## trigonal GaAlAsSb (P3m1)
PBE+D3(BJ) results
theoretical band gap E_g: 0.31 eV

## trigonal In3Sc5N8 (P3m1)
HSE06 hybrid DFT results
theoretical band gap E_g: 1.85 eV

## monoclinic W2MoS5Se (Cm), under uniaxial strain of +2% in the [010] direction
GFN1-xTB (tight binding) results
theoretical band gap E_g: 1.82 eV

## HfOS (P213)
r²SCAN0 results
theoretical band gap E_g: 5.04 eV